DFT results

rev-vdW-DF2 predicts that the reaction Al(N(CH3)2)3* → Al(N(CH3)2)2* + N(CH3)2* on Al/Cu-terminated η2-CuAl(001) (axes b < c < a) has an Al–N distance in the transition state, breaking bond of 3.56 angstrom, an absolute value of the transition-state imaginary frequency, frozen slab of 88 cm-1, a net Bader charge on the adsorbate in the activated complex of -0.55 e and a zero-point vibrational energy correction to the forward reaction barrier of -0.05 eV.